- platinum nickel silicide (PtNi3Si8) in Cmmm: PET-OMat-S (machine-learned potential) volume 14 Å³ per atom
- PdSO in R3m: PBE+D3(BJ) (remark: doubtful) lattice constant c 15.37 Å